Computed values

We ran rev-vdW-DF2 on CCHC(O)CCHC on the (110) surface of molybdenum and found that its minimum bond length from adsorbed-species carbon to surface molybdenum is 2.03 Å, its minimum bond length from adsorbed-species oxygen to surface molybdenum is 2.07 Å, its longest C–C bond in the adsorbed species is 1.48 Å, its maximum C-H bond length within the adsorbate is 1.10 Å and its C-O bond length of the adsorbed species is 1.34 Å.

We ran rev-vdW-DF2 on CH3CH2CH adsorbed on Mo/N-terminated β-Mo2N(001) and found that its minimum bond length from adsorbed-species carbon to surface molybdenum is 2.27 Å, its minimum bond length from adsorbed-species hydrogen to surface molybdenum is 1.94 Å, its maximum C-H bond length within the adsorbate is 1.23 Å and its C–C bond distance in the adsorbate is 1.53 Å.